{"compound": "Ir(111), with a quarter layer of O in fcc hollows (2×2)", "system": "reacted SiMe3(NMe2) (split into C4H12NSi (on Ir and O) and CH3 (on O)), coverage 0.98 per nm²", "method": "r2SCAN on r2SCAN+rVV10 geometries", "remark": "other products may be lower", "work function with the adsorbate [eV]": 3.77}
{"compound": "bare RuAl(110) surface", "system": "intact adsorbed COS, surface concentration Γ = 1.00 nm⁻²", "method": "r2SCAN on r2SCAN+rVV10 geometries", "remark": "at best metastable, as a reacted form is lower", "work function with the adsorbate [eV]": 5.01}
{"compound": "bare Mo(110)", "system": "reacted EtI (split into C2H5 (on Mo) and I (on Mo)), coverage 0.89 per nm²", "method": "r2SCAN on r2SCAN+rVV10 geometries", "remark": "other products may be lower", "work function with the adsorbate [eV]": 3.92}
{"compound": "Ru(0001)-(1×1)-H with H in all fcc hollows", "system": "reacted ZrCp(NMe2)3 (turned into C11H24N3Zr (with H from the slab, with no bond to the surface)), surface concentration Γ = 0.99 nm⁻²", "method": "r2SCAN on r2SCAN+rVV10 geometries", "remark": "other products may be lower", "work function with the adsorbate [eV]": 2.54}
{"compound": "bare NiSi(010), in the setting Pnma, whose b is the shortest axis", "system": "reacted CF3 (split into CF2 (on Si) and F (on Si)), coverage 0.89 per nm²", "method": "r2SCAN on r2SCAN+rVV10 geometries", "remark": "the thin slab distorts; the surface is metastable, as it has a lower form; other products may be lower", "work function with the adsorbate [eV]": 5.29}
{"compound": "bare NiAl(110) surface", "system": "intact adsorbed Ti(OMe)4, surface concentration Γ = 1.08 nm⁻²", "method": "r2SCAN on r2SCAN+rVV10 geometries", "work function with the adsorbate [eV]": 3.40}
{"compound": "bare C54-TiSi2(001)", "system": "intact adsorbed trisilylamine, coverage 0.64 per nm²", "method": "r2SCAN on r2SCAN+rVV10 geometries", "remark": "the thin slab distorts; the surface is metastable, as it has a lower form; at best metastable, as a reacted form is lower; a bond of the surface opens", "work function with the adsorbate [eV]": 3.87}
{"compound": "adsorbate-free Cu(111)", "system": "intact adsorbed H2Se, surface concentration Γ = 1.14 nm⁻²", "method": "r2SCAN on r2SCAN+rVV10 geometries", "work function with the adsorbate [eV]": 4.14}